Calculated properties

compound; functional; C-H distance in the transition state (breaking bond) [Å]; magnitude of the transition state's imaginary frequency (rigid slab) [cm-1]; net Bader charge on the adsorbate in the transition state [e]; zero-point correction to the forward barrier [eV]
the reaction cyclo[CCCH2CH2CCHCH2CH2]* → cyclo[CCCH2CH2CCCH2CH2]* + H* on Ir(100); rev-vdW-DF2; 1.46; 639; -0.56; -0.13